hcp Rh (P63/mmc), at 12 GPa; r²SCAN; lattice parameter a: 2.668 Å; length of lattice vector c: 4.297 Å; crystallographic density Dx: 12.91 g/cm3; avg. NN distance rNN: 2.643 Å; minimum first-shell coordination distance d_min of Rh: 2.643 Å; longest Rh bond length in the first coordination shell: 2.668 Å; vs measured: Rh (Fm-3m) at ambient pressure: density 12.44 g/cm³ (at STP)
rhombohedral CdB2PbO6 (R-3); r²SCAN; lattice parameter a: 4.934 Å; length of lattice vector c: 16.09 Å; crystallographic density Dx: 6.422 g/cm3; avg. NN distance rNN: 1.549 Å; minimum first-shell coordination distance d_min of B: 1.376 Å; longest B bond length in the first coordination shell: 1.376 Å